DFT results

Compound  Symmetry  Case  Functional  Result
SrAgSn  Imm2  tin-119 Mössbauer spectra  r²SCAN  isomeric shift of Sn referred to CaSnO₃ or SnO₂ 1.91 mm/s; Sn Mössbauer ΔEQ -1.45 mm/s; electric field gradient Vzz at Sn 17.4 ×10²¹ V/m²; Sn quadrupolar asymmetry parameter ηQ 0.00
AgSn₂Bi  R3̄m  tin-119 Mössbauer spectra  r²SCAN+rVV10  isomeric shift of Sn referred to CaSnO₃ or SnO₂ 2.66 mm/s; Sn Mössbauer ΔEQ 0.68 mm/s; electric field gradient Vzz at Sn -8.19 ×10²¹ V/m²; Sn quadrupolar asymmetry parameter ηQ 0.00
K2AgSnBr6  I4/m  119Sn Mössbauer spectrum  r²SCAN+rVV10  isomeric shift of Sn referred to CaSnO₃ or SnO₂ 2.94 mm/s
LaAg₂SnSi  I4mm  tin-119 Mössbauer spectra  r²SCAN  isomeric shift of Sn referred to CaSnO₃ or SnO₂ 1.75 mm/s; Sn Mössbauer ΔEQ -0.55 mm/s; electric field gradient Vzz at Sn 6.60 ×10²¹ V/m²; Sn quadrupolar asymmetry parameter ηQ 0.00
Ca₂Pd₄SnGe₃  P4̄m2  tin-119 Mössbauer spectra  r²SCAN  isomeric shift of Sn referred to CaSnO₃ or SnO₂ 1.83 mm/s; Sn Mössbauer ΔEQ 1.35 mm/s; electric field gradient Vzz at Sn -16.3 ×10²¹ V/m²; Sn quadrupolar asymmetry parameter ηQ 0.00
Nb₄SnC₂S  P6̄m2  tin-119 Mössbauer spectra  r²SCAN  isomeric shift of Sn referred to CaSnO₃ or SnO₂ 2.00 mm/s; Sn Mössbauer ΔEQ 2.24 mm/s; electric field gradient Vzz at Sn -27.0 ×10²¹ V/m²; Sn quadrupolar asymmetry parameter ηQ 0.00
BaAg₂SnTeS₃  P1  tin-119 Mössbauer spectra  r²SCAN+rVV10  isomeric shift of Sn referred to CaSnO₃ or SnO₂ 1.48 mm/s; Sn Mössbauer ΔEQ -0.21 mm/s; electric field gradient Vzz at Sn 2.34 ×10²¹ V/m²; Sn quadrupolar asymmetry parameter ηQ 0.67
AgSnAsSe₃  P2₁/m  tin-119 Mössbauer spectra  r²SCAN+rVV10  isomeric shift of Sn referred to CaSnO₃ or SnO₂ 3.56 mm/s; Sn Mössbauer ΔEQ -0.82 mm/s; electric field gradient Vzz at Sn 9.86 ×10²¹ V/m²; Sn quadrupolar asymmetry parameter ηQ 0.21
ErRhSn  P6̄2m  tin-119 Mössbauer spectra  r²SCAN  isomeric shift of Sn referred to CaSnO₃ or SnO₂ 1.68 mm/s; Sn Mössbauer ΔEQ 0.82 mm/s; electric field gradient Vzz at Sn -9.04 ×10²¹ V/m²; Sn quadrupolar asymmetry parameter ηQ 0.79
LiMgPtSn  F4̄3m  tin-119 Mössbauer spectra  r²SCAN  isomeric shift of Sn referred to CaSnO₃ or SnO₂ 1.53 mm/s; Sn Mössbauer ΔEQ 0.00 mm/s
Ba₂SnO₂Se₂  I4/mmm  tin-119 Mössbauer spectra  r²SCAN  isomeric shift of Sn referred to CaSnO₃ or SnO₂ 0.96 mm/s; Sn Mössbauer ΔEQ 1.03 mm/s; electric field gradient Vzz at Sn -12.4 ×10²¹ V/m²; Sn quadrupolar asymmetry parameter ηQ 0.00
Ag₂MgSnSe₄  I4̄  tin-119 Mössbauer spectra  r²SCAN+rVV10  isomeric shift of Sn referred to CaSnO₃ or SnO₂ 1.65 mm/s; Sn Mössbauer ΔEQ 0.04 mm/s; electric field gradient Vzz at Sn -0.46 ×10²¹ V/m²; Sn quadrupolar asymmetry parameter ηQ 0.00
C₁₄H₂₂N₂Sn  Cmcm  tin-119 Mössbauer spectra  r²SCAN+rVV10  isomeric shift of Sn referred to CaSnO₃ or SnO₂ 2.91 mm/s; Sn Mössbauer ΔEQ 3.27 mm/s; electric field gradient Vzz at Sn -38.0 ×10²¹ V/m²; Sn quadrupolar asymmetry parameter ηQ 0.48
Cu10Sn3  P63/m  119Sn Mössbauer spectrum  r²SCAN  isomeric shift of Sn referred to CaSnO₃ or SnO₂ 1.53 mm/s; Sn Mössbauer ΔEQ -0.72 mm/s; electric field gradient Vzz at Sn 8.64 ×10²¹ V/m²; Sn quadrupolar asymmetry parameter ηQ 0.03
ZnSnTeO₆  P3̄1c  tin-119 Mössbauer spectra  r²SCAN  isomeric shift of Sn referred to CaSnO₃ or SnO₂ 0.02 mm/s; Sn Mössbauer ΔEQ 0.00 mm/s; electric field gradient Vzz at Sn 0.02 ×10²¹ V/m²; Sn quadrupolar asymmetry parameter ηQ 0.00
CaSnN₂  Pna2₁  tin-119 Mössbauer spectra  r²SCAN  isomeric shift of Sn referred to CaSnO₃ or SnO₂ 0.89 mm/s; Sn Mössbauer ΔEQ 0.19 mm/s; electric field gradient Vzz at Sn -2.13 ×10²¹ V/m²; Sn quadrupolar asymmetry parameter ηQ 0.80